Computed values

With r²SCAN with independent particles and HSE06's gap, we obtain for cubic K2LiAlF6 (gap: HSE06, wavelength: 150, thickness: 500) a polarization anisotropy of the absorption onset of 0.00 eV, an absorption coefficient at 150 nm of 0.00 per μm, a theoretical maximum solar cell efficiency for a film 500 nm thick of 0.0 %, an ion-clamped dielectric constant within the independent-particle approximation (IPA) of 2.00 and an Abbe number (νd) of 137.1.
Calculations on Al1 Lu1 Se3 in Pnma, orthorhombic (gap: HSE06, wavelength: 589, thickness: 500) with r²SCAN+rVV10 with independent particles and HSE06's gap yield a polarization anisotropy of the absorption onset of 0.46 eV, an absorption coefficient at 589 nm of 0.00 per μm, a theoretical maximum solar cell efficiency for a film 500 nm thick of 2.2 %, an ion-clamped dielectric constant within the independent-particle approximation (IPA) of 5.54 and an Abbe number (νd) of 13.6.